With PBE, we obtain for Pb3Si2C3 in P3m1 a density of states within about 0.2 eV of the Fermi level of 0.332 states/eV per atom.
With PBEsol, we obtain for the zirconium vanadium silicide ZrVSi2 in Pmn21 a density of states within about 0.2 eV of the Fermi level of 0.644 states/eV per atom.
Calculations on the niobium vanadium carbide NbVC2 in R-3m with PBEsol yield a density of states within about 0.2 eV of the Fermi level of 0.445 states/eV per atom and a mean Fermi velocity of 4.716 10⁵ m/s.
Calculations on TiMoGeSi3 in C2 ((001)-plane biaxial strain: -2.25%, cell clamped out of plane) with RPBE yield a density of states within about 0.2 eV of the Fermi level of 0.407 states/eV per atom, an energy relative to the unstrained cell of 15.80 meV/atom and a mean in-plane stress, positive in tension of -8.251 GPa.
With PBE+D3(BJ), we obtain for NbWSSe3 in P3m1 (biaxially strained by -2% in the (0001) plane) a density of states within about 0.2 eV of the Fermi level of 0.501 states/eV per atom, an energy relative to the unstrained cell of 11.79 meV/atom and a mean in-plane stress, positive in tension of -4.757 GPa.
Calculations on an isolated sheet of hafnium telluride HfTe2 with WC yield a density of states within about 0.2 eV of the Fermi level of 0.298 states/eV per atom.
Calculations on the vanadium tungsten niobium oxide VWNbO6 in Cm with revPBE yield a density of states within about 0.2 eV of the Fermi level of 0.474 states/eV per atom, a spin polarisation near the Fermi level of 13.78 % and a largest spin moment on one atom of 1.374 μB.
Calculations on the tantalum rhenium sulfide TaReS4 in P-6m2 (at 2 GPa) with LDA yield a density of states within about 0.2 eV of the Fermi level of 0.723 states/eV per atom.
Calculations on ordered Ta0.5Nb0.5N in P-6m2 with PBEsol yield a density of states within about 0.2 eV of the Fermi level of 0.073 states/eV per atom, a shear modulus (Hill average) of 242.7 GPa, a Young's modulus (Hill average) of 591.7 GPa, an elastic constant C11 of 638.8 GPa, an elastic constant C12 of 219.9 GPa and an elastic constant C13 of 154.8 GPa.
Calculations on CoNiSi in F-43m with r2SCAN yield a density of states within about 0.2 eV of the Fermi level of 1.152 states/eV per atom, a mean Fermi velocity of 2.649 10⁵ m/s, a spin polarisation near the Fermi level of -63.42 % and a largest spin moment on one atom of 1.724 μB.
With LDA, we obtain for the zirconium tin selenide ZrSnSe4 in P-4m2 (in the unit cell of ZrSnS4) a density of states within about 0.2 eV of the Fermi level of 0.191 states/eV per atom.
Calculations on intermetallic Fe6PtNi in P4/mmm (under uniaxial strain of -0.75% in the [110] direction) with SCAN yield a density of states within about 0.2 eV of the Fermi level of 0.630 states/eV per atom, a spin polarisation near the Fermi level of -63.07 % and a largest spin moment on one atom of 2.950 μB.
Calculations on AgGaTe2 in R3m with rev-vdW-DF2 yield a density of states within about 0.2 eV of the Fermi level of 0.587 states/eV per atom and a mean Fermi velocity of 6.238 10⁵ m/s.
With PBEsol, we obtain for intermetallic MoNbAl6 in C2/m (at 8 GPa) a density of states within about 0.2 eV of the Fermi level of 0.402 states/eV per atom.
Calculations on the calcium nickel phosphide CaNi2P2 in I4/mmm with PBE yield a density of states within about 0.2 eV of the Fermi level of 0.428 states/eV per atom.
With PBEsol, we obtain for intermetallic AgNiSn2 in P-3m1 a density of states within about 0.2 eV of the Fermi level of 0.449 states/eV per atom and a mean Fermi velocity of 7.467 10⁵ m/s.
With WC, we obtain for a sheet of TiSe2 a density of states within about 0.2 eV of the Fermi level of 0.328 states/eV per atom.
With BLYP, we obtain for the ruthenium vanadium oxide RuVO4 in Cmmm (biaxially strained by +1.5% in the (001) plane) a density of states within about 0.2 eV of the Fermi level of 0.537 states/eV per atom.
With PBE+D3(BJ), we obtain for Zr2SeTe3 in P3m1 (remark: doubtful) a density of states within about 0.2 eV of the Fermi level of 0.320 states/eV per atom.
Calculations on GeSSe in P2/m with PBE+D3(BJ) (remark: doubtful) yield a density of states within about 0.2 eV of the Fermi level of 0.121 states/eV per atom.
Calculations on intermetallic FePt in Pm-3m with revTPSS (remark: not the ground state) yield a density of states within about 0.2 eV of the Fermi level of 1.193 states/eV per atom, a mean Fermi velocity of 3.368 10⁵ m/s, a spin polarisation near the Fermi level of -79.25 % and a largest spin moment on one atom of 3.012 μB. As measured, FePt (CuAuI type, P4/mmm) has an ordered moment of 2.8 μB (for Fe, 300 K, atomically ordered).
With r2SCAN, we obtain for Cu2CdGeO4 in I4mm (in the unit cell of Cu2CdSnO4) a density of states within about 0.2 eV of the Fermi level of 0.380 states/eV per atom.
With WC, we obtain for Hf3Co3GeSi2 in P-62m (in the unit cell of Ti3Co3GeSi2) a density of states within about 0.2 eV of the Fermi level of 0.605 states/eV per atom.
With RPBE, we obtain for the lanthanum yttrium ruthenium antimonide LaYRu4Sb4 in C2/m (under uniaxial strain of +1.5% in the [001] direction) a density of states within about 0.2 eV of the Fermi level of 0.473 states/eV per atom.